DFT results

Calculations on a substitutional Be impurity at the Al site neighboring a missing N atom in AlN (charge -1, spin 1/2, about Cs symmetry, nucleus: N with 4 Al at 1.86 to 1.94 Å, 4.78 Å from the atom with the most spin, mean of 2 alike) with r2SCAN on HSE06 geometries (remark: the sign means little, as η is near 1) yield a ¹⁴N nuclear quadrupole coupling constant of 0.22 MHz.

With r2SCAN on HSE06 geometries, we obtain for B on Si's site next to N on O's site in Si2N2O (Cmc21) (charge 0, spin 1, about C1 symmetry, nucleus: N with 1 B at 1.59 Å and 1 Si at 1.80 Å, part of the defect and with the most spin) a ¹⁴N nuclear quadrupole coupling constant of -3.22 MHz and a net spin within the atom's Voronoi cell of 1.528 electrons.

With r2SCAN on HSE06 geometries, we obtain for Be on B's site next to a vacancy of N in h-BN (P63/mmc) (at the measured lattice, charge -1, spin 1/2, about C2v symmetry, nucleus: N with 3 B at 1.44 to 1.45 Å, 3.35 Å from the atom with the most spin, mean of 4 alike) a ¹⁴N nuclear quadrupole coupling constant of -0.07 MHz and a net spin within the atom's Voronoi cell of 0.011 electrons.

Calculations on a substitutional Cd impurity at the Ga site neighboring a substitutional Zn impurity at the Ga site in GaN (charge -1, spin 1/2, about C1 symmetry, nucleus: N with 2 Ga at 1.91 to 1.92 Å, 1 Zn at 2.01 Å and 1 Cd at 2.22 Å, with the most spin) with r2SCAN on HSE06 geometries yield a ¹⁴N nuclear quadrupole coupling constant of 3.28 MHz and a net spin within the atom's Voronoi cell of 0.488 electrons.